Ga6N5As (space group No. 8) | r²SCAN | lattice constant a 17.36 Å | lattice constant b 3.302 Å | lattice constant c 5.410 Å
Ta4Pt5Zn (space group P4/mmm) | r²SCAN | lattice constant a 2.821 Å | lattice constant c 19.80 Å
1T-titanium disulfide, titanium-site antimony, 1 out of 9 | r2SCAN+rVV10 | lattice constant a 3.454 Å | lattice constant c 5.762 Å | mean distance from the doped site to its 6 nearest neighbours 2.523 Å | change in volume per atom 2.954 %
YRhAu2 (space group P4/mmm), Sr substituting for Y, 1 in 8 | r²SCAN | lattice constant a 4.082 Å | lattice constant c 4.379 Å | mean distance from the doped site to its 12 nearest neighbours 3.007 Å | change in volume per atom 0.742 %
Hf4ZrS6Se4 (space group P3m1) | r2SCAN+D3(BJ) | lattice constant a 3.685 Å | lattice constant c 30.04 Å
intermetallic Mg6PtGa2 (space group No. 189), platinum-site copper, x_Cu = 16.7% | r²SCAN | lattice constant a 7.752 Å | lattice constant c 3.295 Å | mean distance from the doped site to its 9 nearest neighbours 2.764 Å | change in volume per atom -0.637 %
Hf3SiO8 (space group No. 215), silicon-site bismuth, 1 out of 4 | HSE | lattice constant a 5.050 Å | mean distance from the doped site to its 4 nearest neighbours 2.071 Å | change in volume per atom 3.236 %
rock-salt InN (space group Fm-3m), Br substituting for N, 1 in 16 | r²SCAN | lattice constant a 4.772 Å | mean distance from the doped site to its 6 nearest neighbours 2.628 Å | change in volume per atom 7.266 %
Ti3SiO8 (space group No. 6), titanium-site hafnium (site 3 of 3), 1 out of 6 | HSE | lattice constant a 5.851 Å | lattice constant b 3.696 Å | lattice constant c 8.788 Å | mean distance from the doped site to its 5 nearest neighbours 2.001 Å | change in volume per atom 3.408 %
intermetallic NbRhPtPd (space group No. 119) | r²SCAN | lattice constant a 3.946 Å | lattice constant c 7.785 Å
platinum zinc antimonide (Pt6ZnSb) (space group No. 123) | r²SCAN | lattice constant a 3.965 Å | lattice constant c 7.959 Å
intermetallic NiAg11Sn4 (space group No. 25), tin-site bismuth (site 1 of 4), 1 out of 8 | r²SCAN | lattice constant a 4.751 Å | lattice constant b 5.932 Å | lattice constant c 10.55 Å | mean distance from the doped site to its 12 nearest neighbours 3.077 Å | change in volume per atom 1.597 %
intermetallic Mg2Au9Zn (space group No. 123) | r²SCAN | lattice constant a 4.079 Å | lattice constant c 12.32 Å
zircon-type yttrium orthovanadate, oxygen-site hydrogen, 1 out of 24 | GGA-PBEsol | lattice constant a 7.105 Å | lattice constant c 6.253 Å | mean distance from the doped site to its nearest neighbour 1.719 Å | change in volume per atom 0.007 %
indium aluminum phosphide (InAlP2) (space group No. 122), indium-site germanium, 1 out of 8 | r²SCAN | lattice constant a 5.682 Å | lattice constant c 11.24 Å | mean distance from the doped site to its 4 nearest neighbours 2.468 Å | change in volume per atom -0.806 %
AuCoS2 (space group R-3m), Rh substituting for Co, 1 in 7 | r²SCAN | lattice constant a 3.385 Å | lattice constant c 20.72 Å | mean distance from the doped site to its 6 nearest neighbours 2.338 Å | change in volume per atom 1.870 %
CaSnO3 (space group P21/c) | HSE | lattice constant a 6.428 Å | lattice constant b 5.512 Å | lattice constant c 7.310 Å
Ag2HgGeSe3Te (space group Cm) | r²SCAN | lattice constant a 8.636 Å | lattice constant b 8.442 Å | lattice constant c 7.420 Å
copper tin telluride (Cu2SnTe3) (space group No. 8), tin-site ruthenium, 1 out of 5 | r²SCAN | lattice constant a 7.410 Å | lattice constant b 12.85 Å | lattice constant c 4.334 Å | mean distance from the doped site to its 4 nearest neighbours 2.548 Å | change in volume per atom -2.733 %
intermetallic CaLaCd2 (space group No. 225), calcium-site scandium, x_Sc = 12.5% | r²SCAN | lattice constant a 7.715 Å | mean distance from the doped site to its 8 nearest neighbours 3.221 Å | change in volume per atom -1.355 %
Ge13Si3 (space group No. 160) | r²SCAN | lattice constant a 3.977 Å | lattice constant c 77.94 Å
In2TeSe (space group No. 166), selenium-site phosphorus, 1 out of 7 | r²SCAN | lattice constant a 4.264 Å | lattice constant c 20.77 Å | mean distance from the doped site to its 6 nearest neighbours 2.811 Å | change in volume per atom -1.612 %
keatite (silica) | HSE | lattice constant a 7.496 Å | lattice constant c 9.105 Å [measured: a = 7.456, c = 8.604 Å (keatite, tetragonal)]
3C-silicon carbide (space group No. 216), silicon-site lithium, 1 out of 27 | r²SCAN | lattice constant a 4.369 Å | mean distance from the doped site to its 4 nearest neighbours 2.088 Å | change in volume per atom 0.875 %